Li2TaNbO6 in R-3, +4.5% shear strain between [11-20] and [1-100] / GGA-PBE / strain energy 7.349 meV/atom / shear stress σ$_s$ 4.804 GPa
HfO2 in P42/nmc, +3% shear strain between [100] and [001] / SCAN / strain energy -0.008 meV/atom / shear stress σ$_s$ 0.371 GPa
chalcopyrite copper gallium diselenide, +1% uniaxial strain along [110] / MACE-MPA-0 (machine-learned potential) / strain energy 0.493 meV/atom / tension-positive uniaxial stress 0.693 GPa
Br$_2$F$_2$Sn in Cmmm, +1.2% biaxial strain in the (010) plane / r²SCAN+D3(BJ) / strain energy 3.015 meV/atom / mean in-plane stress (negative in compression) 1.414 GPa
HfZr3O8 in Amm2, +3% biaxial strain in the (010) plane / GGA-PBEsol / strain energy 15.59 meV/atom / mean in-plane stress (negative in compression) 7.195 GPa
Mg$_2$N$_4$SiSn in I$\bar{4}$, -3% biaxial strain in the (001) plane, other dimensions held / SevenNet-l3i5 (machine-learned potential) / strain energy 23.40 meV/atom / mean in-plane stress (negative in compression) -10.66 GPa
Co$_5$FeMnPt in Pmmm, +1% uniaxial strain along [010] / MACE-MPA-0 (machine-learned potential) / strain energy 0.904 meV/atom / tension-positive uniaxial stress 2.331 GPa
bct tin in I4/mmm, -3.6% uniaxial strain along [100] / GGA-PBEsol (remark: doubtful) / strain energy 3.691 meV/atom
wurtzite GeSi in P6$_3$mc, +1.2% uniaxial strain along [11-20] / GFN1-xTB (tight binding) / strain energy 1.094 meV/atom / tension-positive uniaxial stress 1.248 GPa
MgO$_4$Zn$_3$ in P$\bar{4}$m2, +3% uniaxial strain along [110] / PBE0+D3(BJ) (remark: doubtful: it includes the strain energy of another functional's geometry) / strain energy 3.069 meV/atom
Hf$_4$Se$_{10}$Ti, two-dimensional crystal, -1% biaxial strain in its plane / PET-OMAD-S (machine-learned potential) / strain energy 1.695 meV/atom / mean in-plane 2D stress (positive = tensile) -0.714 N/m
RhAuPb4 in I422, -0.8% uniaxial strain along [110] / PET-OMAD-S (machine-learned potential) / strain energy 0.315 meV/atom / tension-positive uniaxial stress -0.536 GPa
γ′-Co$_3$Ta, +3% biaxial strain in the (111) plane, other dimensions held / CHGNet 0.3.0 (machine-learned potential) / strain energy 30.14 meV/atom / mean in-plane stress (negative in compression) 11.92 GPa
wurtzite BeTe in P63mc, +0.75% uniaxial strain along [11-20] / GGA-PBEsol / strain energy 0.393 meV/atom / tension-positive uniaxial stress 0.779 GPa
MoTe2, sheet, +6% uniaxial strain along a shortest lattice vector / MACE-MPA-0 (machine-learned potential) / strain energy 18.52 meV/atom / uniaxial stress (tension positive) 2.609 N/m
Cl$_6$PRbSn$_2$ in P4/mmm, -2.4% biaxial strain in the (100) plane / MACE-MPA-0 (machine-learned potential) / strain energy 7.633 meV/atom / mean in-plane stress (negative in compression) -1.649 GPa